r²SCAN run on a-InGaZnO4 at a low density of 4.75 g/cm³, H atom (neighbours In at 1.70 Å (which has 3 O); nearest O at 3.18 and 3.24 Å; H at 2.27 Å) at an O vacancy holding two H (charge 0; as two H on metals; the missing O was bonded to 2 In and 1 Ga; nearest metals Ga at 1.9 Å, In at 2.3 Å, In at 2.3 Å, In at 3.5 Å and Zn at 4.0 Å) (remark: such values missed their lab check, which had only other elements; a learned potential made the glass) finished: nuclear quadrupole coupling constant C_Q of ²H = 0.067 MHz, ηQ = 0.01
r²SCAN run on In-Ga-Zn oxide (amorphous, 5:1:3 metal atomic ratio), H atom (of a hydroxyl; nearest O at 1.007 and 1.57 Å; its O has Zn at 1.91 Å (which has 4 O), Zn at 1.97 Å (4 O), Zn at 2.12 Å (5 O)) at interstitial H (charge -1; as a hydroxyl; nearest metals Zn at 2.5 Å, Zn at 2.6 Å, Zn at 2.6 Å, In at 2.9 Å and In at 2.9 Å) (remark: such values missed their lab check, which had only other elements; a learned potential made the glass; metals trap two of the electrons, and in HSE06 such forms are almost never as stable as charge +1; includes a lasting rearrangement of the glass) finished: nuclear quadrupole coupling constant C_Q of ²H = 0.174 MHz, ηQ = 0.02
LAK on r2SCAN geometries run on In-Ga-Zn oxide (amorphous, 2:1:1 metal atomic ratio), H atom (of a hydroxyl; nearest O at 1.007 and 1.58 Å; its O has Ga at 1.87 Å (which has 4 O), Ga at 1.94 Å (6 O)) at interstitial H (charge +1; as a hydroxyl; nearest metals Ga at 2.3 Å, In at 2.4 Å, Ga at 2.5 Å, Ga at 2.8 Å and In at 3.0 Å) (remark: such values missed their lab check, which had only other elements; a learned potential made the glass) finished: nuclear quadrupole coupling constant C_Q of ²H = 0.167 MHz, ηQ = 0.13
HSE06 on r2SCAN geometries run on In-Zn-O in the amorphous phase (In:Zn at. ratio 1:5), H atom (neighbours Zn at 1.66 Å (which has 3 O), Zn at 1.67 Å (3 O); nearest O at 2.29 and 2.61 Å) at interstitial H (charge -1; as H on metal; nearest metals Zn at 1.7 Å, Zn at 1.7 Å, In at 2.7 Å, In at 3.0 Å and Zn at 3.0 Å) (remark: such values missed their lab check, which had only other elements; a learned potential made the glass; usually not the lowest form at this charge) finished: nuclear quadrupole coupling constant C_Q of ²H = 0.069 MHz, ηQ = 0.45
HSE06 on r2SCAN geometries run on amorphous In-Ga-Zn oxide (In:Ga:Zn = 3:1:2), H atom (of a hydroxyl; nearest O at 0.972 and 2.37 Å; its O has In at 2.32 Å (which has 6 O), In at 2.34 Å (6 O), In at 2.36 Å (6 O)) at interstitial H (charge +1; as a hydroxyl; nearest metals In at 2.6 Å, In at 2.6 Å, In at 2.7 Å, In at 3.1 Å and In at 3.3 Å) (remark: such values missed their lab check, which had only other elements; a learned potential made the glass) finished: nuclear quadrupole coupling constant C_Q of ²H = 0.291 MHz, ηQ = 0.03
r²SCAN run on amorphous In-Ga-Zn oxide (In:Ga:Zn = 1:1:4), H atom (of a hydroxyl; nearest O at 0.970 and 2.24 Å; its O has Ga at 1.94 Å (which has 4 O), Zn at 2.06 Å (4 O), In at 2.57 Å (6 O)) at interstitial H (charge -1; as a hydroxyl; nearest metals Ga at 2.5 Å, Zn at 2.7 Å, In at 2.8 Å, Ga at 3.4 Å and Zn at 3.6 Å) (remark: such values missed their lab check, which had only other elements; a learned potential made the glass; metals trap two of the electrons, and in HSE06 such forms are almost never as stable as charge +1; includes a lasting rearrangement of the glass) finished: nuclear quadrupole coupling constant C_Q of ²H = 0.286 MHz, ηQ = 0.02
r²SCAN run on amorphous In-Zn oxide (In:Zn = 1:1), H atom (of a hydroxyl; nearest O at 1.040 and 1.45 Å; its O has In at 2.12 Å (which has 5 O), In at 2.16 Å (5 O), Zn at 2.46 Å (5 O)) at interstitial H (charge +1; as a hydroxyl; nearest metals Zn at 2.4 Å, In at 2.5 Å, Zn at 2.6 Å, In at 2.7 Å and Zn at 2.7 Å) (remark: such values missed their lab check, which had only other elements; a learned potential made the glass; includes a lasting rearrangement of the glass) finished: nuclear quadrupole coupling constant C_Q of ²H = 0.119 MHz, ηQ = 0.12
LAK on r2SCAN geometries run on In2O3 (amorphous), H atom (neighbours In at 1.84 Å (which has 6 O), In at 1.97 Å (5 O), In at 2.18 Å (5 O); nearest O at 2.38 and 2.40 Å) at an O vacancy holding two H (charge 0; as two H on metals; the missing O was bonded to 4 In; nearest metals In at 2.0 Å, In at 2.2 Å, In at 2.3 Å, In at 2.6 Å and In at 3.7 Å) (remark: such values missed their lab check, which had only other elements; a learned potential made the glass) finished: nuclear quadrupole coupling constant C_Q of ²H = 0.049 MHz, ηQ = 0.84
LAK on r2SCAN geometries run on In-Ga-Zn oxide (amorphous, 2:2:1 metal atomic ratio), H atom (of a hydroxyl; nearest O at 0.983 and 1.81 Å; its O has Zn at 1.98 Å (which has 4 O), In at 2.16 Å (5 O)) at interstitial H (charge -1; as a hydroxyl; nearest metals In at 2.5 Å, Zn at 2.5 Å, In at 2.9 Å, Zn at 3.0 Å and In at 3.2 Å) (remark: such values missed their lab check, which had only other elements; a learned potential made the glass; metals trap two of the electrons, and in HSE06 such forms are almost never as stable as charge +1; includes a lasting rearrangement of the glass) finished: nuclear quadrupole coupling constant C_Q of ²H = 0.242 MHz, ηQ = 0.06
LAK on r2SCAN geometries run on In-Ga-Zn oxide (amorphous, 3:1:1 metal atomic ratio), H atom (neighbours Ga at 1.59 Å (which has 3 O), In at 2.15 Å (5 O); nearest O at 2.57 and 2.73 Å) at an O vacancy holding one H (charge -1; as H on metal; the missing O was bonded to 2 In and 1 Ga; nearest metals Ga at 1.9 Å, In at 2.2 Å, In at 2.5 Å, In at 3.5 Å and In at 3.7 Å) (remark: such values missed their lab check, which had only other elements; a learned potential made the glass; it may ionize in a larger cell; metals trap two of the electrons, and in HSE06 such forms are almost never as stable as charge +1) finished: nuclear quadrupole coupling constant C_Q of ²H = 0.085 MHz, ηQ = 0.08
r²SCAN run on In-Ga-Zn oxide (amorphous, 4:1:1 metal atomic ratio), H atom (neighbours In at 1.91 Å (which has 5 O), In at 2.23 Å (4 O); nearest O at 2.62 and 2.64 Å) at an O vacancy holding one H (charge +1; as H on metal; the missing O was bonded to 3 In and 1 Ga; nearest metals In at 2.1 Å, Ga at 2.2 Å, In at 2.3 Å, In at 2.7 Å and Zn at 3.0 Å) (remark: such values missed their lab check, which had only other elements; a learned potential made the glass) finished: nuclear quadrupole coupling constant C_Q of ²H = 0.022 MHz, ηQ = 0.15